Computed values

Calculations on cubic Pt3Al [Pm-3m, cubic] (partner: Al(001), face: (1 0 0)) with r2SCAN+rVV10 yield a work of adhesion to Al(001) by r2SCAN+rVV10 of 5.65 J/m².
Calculations on tetragonal FeZn [P4/mmm, tetragonal] (partner: Al(001), face: (1 0 1)) with r2SCAN+rVV10 yield a work of adhesion to Al(001) by r2SCAN+rVV10 of 2.83 J/m².